Calculated properties

## Al at the Σ3 (112)[1-10] symmetric tilt grain boundary in fcc Ir, one solute atom per 0.72 nm²
r²SCAN results
remark: only its sign was checked against measurements
Rice-Wang ΔW_sep per solute, most favorable free-surface site on either side of the fracture (< 0 embrittling): -0.57 eV
change in work of separation per area, solute in the most favourable surface site on either side of the fracture: -0.13 J/m^2

## B substituting for Si at the (114)[1-10] symmetric tilt grain boundary in C11b MoSi2, one solute atom per 0.81 nm²
r²SCAN results
remark: not checked against measurements; the host has moments that may be an artifact; the fracture surfaces are metastable
Rice-Wang ΔW_sep per solute, most favorable free-surface site on either side of the fracture (< 0 embrittling): 0.26 eV
change in work of separation per area, solute in the most favourable surface site on either side of the fracture: 0.05 J/m^2
E(solute at its most stable site on either fracture surface) − E(solute substituted in bulk MoSi2): -1.28 eV

## interstitial O at the coincidence interface of C54 TiSi2(001) with Ru(0001), solute areal density 1/(0.79 nm²), lattice-matched with 1:3 surface cells at a relative rotation of 29.9°, Ru lattice strained 2% and 1.4%, lattice parameters ordered a < b < c
PBEsol results
remark: the same calculation in r2SCAN missed its lab check; an idealized interface, with no sites tried inside the Ru; the conductor would break within itself first
effect of solute on work of separation, per solute atom, Rice-Wang (positive = cohesion-enhancing, negative = embrittling), Ru-side fracture surface carrying the solute: -1.57 eV

## Cu-doped Σ3 (112)[1-10] symmetric tilt grain boundary of fcc Al, 1 solute atom per 0.78 nm²
RPBE results
remark: only its sign in r2SCAN was checked against measurements
Rice-Wang ΔW_sep per solute, most favorable free-surface site on either side of the fracture (< 0 embrittling): 0.15 eV

## interstitial F at the coincidence interface of tetragonal MoSi2(110) with Ti(0001), one solute atom per 0.71 nm², matched at 4:9 surface cells, rotated by 0.1°, Ti strained by 2.8% and 2.5%
RPBE results
remark: the same calculation in r2SCAN missed its lab check; an idealized interface, with no sites tried inside the Ti; the conductor would break within itself first
effect of solute on work of separation, per solute atom, Rice-Wang (positive = cohesion-enhancing, negative = embrittling), Ti-side fracture surface carrying the solute: -2.40 eV

## interfacial B at coincident Rh(111)/w-AlN(000-1) (N-terminated), one impurity atom per 0.75 nm², near-coincidence match of 4:3 surface cells, in-plane rotation 30°, misfit accommodated by straining AlN -0.1% and -0.1%
PBEsol results
remark: the same calculation in r2SCAN missed its lab check; an idealized interface, with no sites tried inside the AlN; includes a transfer of charge that parted faces wouldn't have
Rice-Wang strengthening energy per solute atom (positive = strengthening, negative = embrittling), solute remaining on the AlN surface: -3.97 eV

## F at the Cu/β-Si3N4 coincidence phase boundary, (111) plane of Cu against (0001) plane of β-Si3N4, one impurity atom per 0.50 nm², near-coincidence match of 9:1 surface cells, in-plane rotation 0°, misfit accommodated by straining Si3N4 -0.3% and -0.3%
RPBE results
remark: the same calculation in r2SCAN missed its lab check; an idealized interface, with no sites tried inside the Si3N4; the conductor would break within itself first; the fracture surfaces are metastable
effect of solute on work of separation, per solute atom, Rice-Wang (positive = cohesion-enhancing, negative = embrittling), Cu-side fracture surface carrying the solute: 0.07 eV

## Ti at the coincidence interface of Ru(0001) with Ti-terminated TiN(111), one impurity atom per 1.01 nm², near-coincidence match of 16:13 surface cells, in-plane rotation 13.9°, misfit accommodated by straining TiN 0.3% and 0.3%
r²SCAN results
remark: this method missed its lab check; an idealized interface, with no sites tried inside the TiN; the conductor would break within itself first
effect of solute on work of separation, per solute atom, Rice-Wang (positive = cohesion-enhancing, negative = embrittling), Ru-side fracture surface carrying the solute: -0.39 eV
work of separation with solute minus that without, per area (solute on the Ru side of the fracture): -0.06 J/m^2